First-principles data

| formula | space group | case | theory | remark | result |
|---|---|---|---|---|---|
| Pt2SSe5Sn | P3m1, No. 156 | P dopant on a S site (PS), 1/4 substitution | r2SCAN+D3(BJ)-ATM | - | calculated electronic gap between occupied and empty levels 0.000 eV |
| Hf2InN | R3m, No. 160 | neutral Hf vacancy (VHf) (site 2 of 2), 28 atoms per supercell | HSE06 hybrid DFT | - | mean density of states in a window of roughly ±0.4 eV centred on E_F 0.291 states/eV per atom |
| As2BiSb | R3m, No. 160 | S dopant on an As site (SAs) (next to 3 Sb), 1/14 substitution | r2SCAN+D3(BJ) | - | cell length a 4.021 Å; length of lattice vector c 23.80 Å; mean distance between the dopant and its 3 nearest neighbours 2.692 Å; lattice volume change on a per-atom basis -1.110 % |
| AlAu2Zr | Fm-3m, No. 225 | (110) surface plane, 7.0 Å thin film | r2SCAN meta-GGA | - | mean distance to the closest neighbouring atom 2.821 Å; slab thickness between the outermost nuclei 4.683 Å; minimum nearest-neighbour distance 2.815 Å |
| Ca2Ag7Al3 | P2/m | neutral Ag-on-Al antisite (next to 7 Ag and 1 Al), 24-atom cell | DFT (PBEsol) | - | mean density of states in a window of roughly ±0.4 eV centred on E_F 0.409 states/eV per atom |
| Cu2Al2Se3Te | C2 | - | DFT (PBEsol) | - | B_0 69 GPa |
| iridium dioxide | Pa-3, No. 205 | Co dopant on an Ir site (CoIr), 1/16 substitution | BEEF-vdW | - | mean density of states in a window of roughly ±0.4 eV centred on E_F 0.628 states/eV per atom |
| BaTiF6 | R-3m | (11-20) surface, 3.7 Å film | vdW-DF-cx | doubtful: it includes the strain energy of another functional's geometry | surface energy 0.4 J/m2 |
| Hf2S2Se4Ti | C2/m, No. 12 | - | r2SCAN+D3(BJ) | - | mean atomic volume 23 A^3/atom |
| AgO3Ru | Pmmm, No. 47 | - | r2SCAN meta-GGA | - | cell length a 3.074 Å; b-axis length 3.636 Å; length of lattice vector c 5.346 Å |
| AlNi2Ti2 | P4/mbm, No. 127 | (100) surface plane, 6.7 Å thin film | r2SCAN meta-GGA | - | mean distance to the closest neighbouring atom 2.448 Å; slab thickness between the outermost nuclei 5.321 Å; minimum nearest-neighbour distance 2.375 Å |
| PdTa2 | Fmmm, No. 69 | (110) surface plane, 13.8 Å thin film | HSE06 hybrid DFT | doubtful: it includes the strain energy of another functional's geometry | surface energy 2.6 J/m2 |